Simulation summary

V5Li8S14 (P2_1/m) was studied in r2SCAN, where its largest local moment equals 1.11 μ_B and its saturation magnetization equals 0.13 T.

ZnMn4O5 (I-4) was studied in HSE06, where its largest local moment equals 4.00 μ_B, its saturation magnetization equals 0.00 T and its min(E_non-FM) − E_FM equals -162 meV per magnetic atom.

Within r2SCAN, Fe3Co3Pt2 (Amm2) is found to have a largest local moment of 3.23 μ_B, a saturation magnetization of 1.80 T, a magnitude of the spin polarization at the Fermi level of 39 % and a min(E_non-FM) − E_FM of 177 meV per magnetic atom.

RuAu2O3 (C2/m) was studied in r2SCAN, where its largest local moment equals 0.69 μ_B, its saturation magnetization equals 0.00 T, its magnitude of the spin polarization at the Fermi level equals 0.00 % and its min(E_non-FM) − E_FM equals -11 meV per magnetic atom.

VMnZn3N4 (P-43m) was studied in r2SCAN (remark: the magnetic order is undecided), where its largest local moment equals 4.21 μ_B, its saturation magnetization equals 0.00 T, its magnitude of the spin polarization at the Fermi level equals 0.00 % and its min(E_non-FM) − E_FM equals -61 meV per magnetic atom.

AuMnSi2 (P1) was studied in r2SCAN, where its largest local moment equals 2.71 μ_B, its saturation magnetization equals 0.01 T and its magnitude of the spin polarization at the Fermi level equals 11 %.

Within r²SCAN+rVV10, SnCu2O5 (P2_1/c) (remark: the magnetic order is undecided) is found to have a largest local moment of 0.12 μ_B, a saturation magnetization of 0.05 T, a magnitude of the spin polarization at the Fermi level of 8 % and a min(E_non-FM) − E_FM of 2 meV per magnetic atom.

Within r²SCAN+rVV10, Ir2TiO7 (P2_1/c) is found to have a largest local moment of 0.28 μ_B, a saturation magnetization of 0.00 T, a magnitude of the spin polarization at the Fermi level of 0.00 % and a min(E_non-FM) − E_FM of -17 meV per magnetic atom.